## Σ9 (221)[1-10] symmetric tilt grain boundary in face-centred cubic Au with Sn replacing Au at the boundary, one Sn atom per 0.51 nm² of GB area, tension normal to the GB at 0 K, lateral lattice parameters fixed, 76-site bicrystal, minimum width 5.8 Å, GB spacing 13 Å, strain relative to the length of the clean bicrystal
r²SCAN results
d_Au–Au, most-stretched bond, at σ_max: 3.69 angstrom
radius of the largest void at peak stress, measured to the nearest nucleus: 2.4 angstrom
maximum interatomic lateral slip at the point of maximum stress: 0.4 angstrom